Calculated properties

Formula; Space group; System; Functional; Remark; Result
tantalum nitride; P-62m, No. 189; substitutional calcium impurity at the tantalum site (CaTa), energetically preferred site among the inequivalent ones; DFT-r2SCAN; -; "QTAIM atomic charge q(Ca) 1.29 e; Ca magnetic moment 0 Bohr magnetons; trace of the relaxation volume tensor 4.6 Å³; nearest Ca–N separation 2.27 Å; nearest Ca–Ta separation 2.90 Å"
wurtzite aluminum nitride; P6₃mc, No. 186; hafnium-yttrium pair (HfAl–YAl), charge 0, spin 1/2, about C1 symmetry, nucleus: N with 3 Al at 1.87 to 1.89 Å and 1 Hf at 2.10 Å, 2.1 Å from the atom with the most spin; r2SCAN on HSE06 geometries; in a test radical the isotropic part was over 25% off the all-electron value; "a_iso(¹⁴N) 13.2 MHz; dipolar hyperfine coupling T of ¹⁴N (A∥ = A_iso + 2T) 1.74 MHz"
rhodium aluminide; Pm-3m, No. 221; substitutional sodium impurity at the aluminum site (NaAl); PBEsol on r2SCAN geometries; not checked against measurements; heat of solution of sodium (references: bulk Na and bulk Al) 2.44 eV
regular Si-Si bond with added F near the interface of SiO₂ on Si₀.₇₅Ge₀.₂₅(001) strained to Si; -; located in Si₀.₇₅Ge₀.₂₅, interface 1 at a distance of 1.5 Å; DFT-HSE06; "one site in one model; the passivant doesn't stay bonded at the defect; the defect moves or rebonds away from this site; its depth differs with its charge; not checked against measurements"; "binding energy of F (positive for bound) referenced to the F interstitial 8.4 Å deep in Si₀.₇₅Ge₀.₂₅, E_F at midgap of Si₀.₇₅Ge₀.₂₅ 1.76 eV; fluorine binding energy (> 0 if bound) relative to the interstitial 8.4 Å within Si₀.₇₅Ge₀.₂₅, E_F at the CBM of Si₀.₇₅Ge₀.₂₅ 1.74 eV"
α-alumina; R-3c, No. 167; fluorine-germanium pair (FO–GeAl), most stable configuration of each charge state; DFT-HSE06; not checked against measurements; "change in defect formation energy at -1.5% volumetric strain under hydrostatic deformation, charge state 0 282 meV; change in defect formation energy at +1.5% volumetric strain under hydrostatic deformation, charge state 0 -280 meV; change in defect formation energy at -2% biaxial strain in the (001) plane for charge state 0 694 meV; change in defect formation energy at +2% biaxial strain in the (001) plane for charge state 0 -708 meV; change in defect formation energy at -1% strain under uniaxial stress along [100] for charge state 0, most favorable orientation 107 meV; change in defect formation energy at +1% strain under uniaxial stress along [100] for charge state 0, most favorable orientation -143 meV"
hydroxylated β-Ga2O3(010), with 5.8 terminal OH and 5.8 bridging OH per nm²; -; reaction OH* + N2H4 → NHNH2* + H2O (surface group's replacement), 1.37 nm² cell; ωB97M-V//r2SCAN+rVV10; "not checked against measurements; the barrier may be largely the molecule's release from another site; the path ends above the lowest product, and the step's own rise may be far lower"; overall kinetic barrier for reaction and desorption (largest cumulative climb between any state and a later one) 2.12 eV
wurtzite gallium nitride; -; arsenic-arsenic pair (AsN–AsN), overall spin moment 0 μB when the defect charge is +2, 1 μB when it is +1; HISS; such values missed their lab check; "ΔE_rel at q = +2, initial geometry q = +1 0.94 eV; HR factor, q = +2, starting at the q = +1 geometry 33; effective phonon frequency ħΩ for charge state +2 in the +2/+1 configuration coordinate diagram 26 meV; ΔE_rel at q = +1, initial geometry q = +2 1.12 eV; HR factor, q = +1, starting at the q = +2 geometry 45; effective phonon frequency ħΩ for charge state +1 in the +2/+1 configuration coordinate diagram 23 meV"
Rh(EtCp)(CO)2 adsorbed on Rh(111) precovered with 10.2 H per nm²; -; 1.57 nm² cell; optB88-vdW//rev-vdW-DF2; "the same calculation in rev-vdW-DF2 missed its lab check on clean surfaces; it may split as it lands"; shift in adsorption energy vs. the clean surface (positive if weaker) 0.27 eV
amorphous In-Ga-Zn oxide (In:Ga:Zn = 10:1:1); -; O atom (bonded to 4 In at 2.14 to 2.43 Å), defect-free, quenched sample 5; LAK on r2SCAN geometries; "such values missed their lab check; a learned potential made the glass"; ¹⁷O C_Q -1.97 MHz
carbon; Fd-3m, No. 227; magnesium-sulfur pair (MgC–SC), charge +1, spin 1/2, about C3v symmetry, nucleus: C with 4 C at 1.51 to 1.55 Å, 2.31 Å from the atom with the most spin, mean of 6 alike; PBEsol on HSE06 geometries; -; "isotropic HFCC for ¹³C 7.08 MHz; ¹³C anisotropic hyperfine parameter b (A∥ = a + 2b) 1.27 MHz; ∫(ρ↑ − ρ↓) dV over the atom's Voronoi cell 0.010 electrons"
transfer of SiCl from adsorbed cyclo[C(CH₃)(SiCl)CHCHCHCH] to the Si-terminated (011) face of PtSi (axis order b < a < c) to leave an adsorbed MeCp ligand; -; -; RPBE//rev-vdW-DF2; the surface itself rearranges; E_a from the adsorbed reactant 0.50 eV
Hf(HF)NF₃* → HfNF₃* + HF* on Hf/N-terminated HfN(100); -; -; harmonic transition-state theory on r2SCAN+rVV10//rev-vdW-DF2; "the same calculation in rev-vdW-DF2 missed its lab check on barriers; freeing the products takes more than this barrier; a reactant or product has no intact minimum"; "log₁₀ of the forward rate constant k_f (s⁻¹) at 200 °C 7.0; log₁₀ of the forward rate constant k_f (s⁻¹) at 300 °C 8.1; log₁₀ of the forward rate constant k_f (s⁻¹) at 400 °C 8.8"
slab model of the tetragonal HfO₂ (001) surface (P42/nmc, free-standing, 6 cation layers); -; indexed with a = 3.6 Å, b = 3.6 Å, c = 5.2 Å, 1 × (O → 2 Cl) per 25 Å² surface cell on each side; r2SCAN+rVV10; "not checked against measurements; it may have no barrier to the lower form; only metastable"; "interlayer relaxation between cation layers 1 and 2 relative to the bulk (numbered from the surface, averaged over both faces) -4.1 %; interlayer relaxation between cation layers 2 and 3 relative to the bulk (numbered from the surface, averaged over both faces) 0.5 %; interlayer relaxation between cation layers 3 and 4 relative to the bulk (numbered from the surface, averaged over both faces) -1.0 %"
V2N; P-31m; O trapped at a vacancy of V; r2SCAN+rVV10 on rescaled r2SCAN geometries; not checked against measurements; "common logarithm of the vacancy content per matrix atom that puts half of the O in O–vacancy complexes at 100 °C -15.1; common logarithm of the vacancy content per matrix atom that puts half of the O in O–vacancy complexes at 400 °C -8.6; common logarithm of the vacancy content per matrix atom that puts half of the O in O–vacancy complexes at 800 °C -5.5"
clean anatase TiO₂(101); -; N atom (bonded to 2 N, and to Ti of the surface) of intact adsorbed benzotriazole, adsorbate coverage of 0.86 per nm²; r2SCAN on r2SCAN+rVV10 geometries; -; "N Bader charge (ground state) -0.21 e; net Bader charge of the core-ionized nitrogen atom, core-hole charge included -0.45 e; adsorbate's uptake of Bader electrons in response to core ionisation (overstates the charge transfer) 0.13"
amorphous In-Zn oxide (In:Zn = 1:5); -; "O atom (bonded to 1 In and 3 Zn; 2.90 Å from the defect) at an O vacancy with one H 3.5 Å away (charge -1; as H on metal; the missing O was bonded to 1 In and 3 Zn; the metals nearest to the vacant site are In at 1.6 Å, Zn at 1.9 Å, Zn at 2.6 Å, Zn at 2.6 Å and Zn at 3.0 Å)"; DFT-r2SCAN; "not checked against measurements; a learned potential made the glass; metals trap two of the electrons, and in HSE06 such forms are almost never as stable as charge +1; includes a lasting rearrangement of the glass; without the cell's charged background, about 0.2 eV higher per unit of positive charge; with the core hole its sign may differ"; "initial-state chemical shift of the O 1s binding energy from its mean in the defect-free film 0.72 eV; change in the atom's initial-state O 1s binding energy on introducing the defect 0.29 eV"